DFT results

Cu3In2AlO6 (C2/m) by DFT (r2SCAN) => calculated largest Eg near the Fermi energy 0.972 eV, calculated electronic gap between occupied and empty levels 0.972 eV
InBP2 (R3m), (11-20) surface, 7.3 Å film by r2SCAN+rVV10 (remark: doubtful: it includes the strain energy of another functional's geometry) => surface energy γ 0.4 J/m^2
(1 1 1) AuCu3-type YIn₃ surface (Pm3̄m), 7.9 Å thick layer by DFT (r2SCAN) (remark: doubtful) => density of states within about 0.2 eV of the Fermi energy 0.579 states/eV per atom
NaBiF4 (R-3m), (11-20) surface, 6.0 Å film by DFT (PBE) => E_vac − E_VBM 6.2 eV
VBr3, sheet by DFT (PBE) => mean NN distance 2.546 Å, z_max − z_min of the atomic positions 2.931 Å, lattice parameter along the a axis 6.627 Å, average distance d_avg from V to the 6 nearest atoms 2.546 Å
LiH₂N (Fddd) by revPBE+D3(BJ) => formation energy -0.5 eV per atom; vs measured: LiH2N (I-4): formation enthalpy = -179.6 kJ/mol
Y₄PS₃ (Pm3̄m) by DFT (LDA) => formation energy -2.2 eV per atom
CdSnPAs (R3m) by DFT (LDA) (remark: doubtful) => density of states within about 0.2 eV of the Fermi energy 0.098 states/eV per atom
FeB (iron boride) (Cmcm), (0 0 1) surface plane, 5.9 Å thick layer by PET-OMat-S (machine-learned potential) => surface energy γ 3.0 J/m^2
RbMg4ScAs4 (P2/m), neutral Sc-on-Mg antisite (7-fold site), 30-atom cell by DFT (PBE) (remark: doubtful) => net spin magnetisation per cell 0.009 μB, largest local magnetic moment (spin contribution) 0.003 μB
Ca2Cd2AlAs (P-6), Ge substituting for As (next to 3 Ca and 6 Cd), 1 in 6 by DFT (PBEsol) => density of states within about 0.4 eV of the Fermi energy 0.272 states/eV per atom
ZrTiO₄ (zirconium titanium oxide) (I4₁/a), (0 0 1) surface plane, 5.2 Å thick layer by SevenNet-l3i5 (machine-learned potential) => surface energy γ 0.7 J/m^2
Nb3W2C2N3 (P3m1), neutral C vacancy (site 1 of 2), 40-atom cell by DFT (PBE) => density of states within about 0.4 eV of the Fermi energy 0.275 states/eV per atom
3R-MoTe₂ by r2SCAN+rVV10 => lattice parameter along the a axis 3.546 Å, cell length c 21.34 Å, theoretical density 7.528 g cm⁻³, mean NN distance 2.721 Å, average interlayer spacing 7.112 Å; vs measured: MoTe2 (hexagonal, P63/mmc): density = 7.7 g/cm³ (298 K)
Sc-Ta-Fe-Co compound ScTaFeCo (P4mm), (1 1 0) surface plane, 8.7 Å thick layer by DFT (PBE) => mean NN distance 2.527 Å, film thickness (nucleus to nucleus) 6.954 Å, shortest interatomic distance d_min 2.400 Å
InN (F-43m), (110) surface, 14.3 Å film by DFT (PBE) => calculated lowest direct bandgap 0.298 eV; vs measured: bulk InN (zincblende, F-43m): band gap = 0.61 eV (direct)
Mg14ZnGa (Amm2), Cu substituting for Mg (site 7 of 7), 1 in 28 by PBE+D3 => density of states within about 0.4 eV of the Fermi energy 0.342 states/eV per atom
rhombohedral BiFeO₃, point defect Ge_Bi, on 1 of 6 sublattice sites by DFT (PBE) (remark: doubtful) => net spin magnetisation per cell 0.443 μB, largest local magnetic moment (spin contribution) 3.711 μB
PdNiGeSi (Pmn21), (100) surface, 8.4 Å film by DFT (PBE) => E_vac − EF 4.6 eV
Mg₄SSeTe₂ (Pmm2) by DFT (PBEsol) => VRH shear modulus G 13.62 GPa, Young's modulus E in the Hill approximation 36.99 GPa, highest phonon frequency at q = 0 for the cell used in the calculation 315.9 cm^-1
Hf₃Ta₂S₆Se₄ (P3m1), point defect As_Se (site 4 of 4), on 1 of 12 sublattice sites by PBE+D3(BJ) => lattice parameter along the a axis 3.527 Å, cell length c 29.43 Å, doped-site bond distance d_avg, averaged over the 3 nearest neighbours 2.673 Å, change in average atomic volume -0.654 %
(1 1 0) B1 BaO surface, 5.9 Å thick layer by AM05 => surface energy γ 1.1 J/m^2
Pt (Fm-3m), (110) surface, 20.8 Å film by r2SCAN+rVV10 => calculated band gap Eg 0.0 eV; vs measured: bulk Pt (Fm-3m): band gap = 0 eV (a metal, no gap)
LiMgN (P42/mmc), (101) surface, 8.6 Å film by DFT (PBEsol) => E_vac − E_VBM 3.3 eV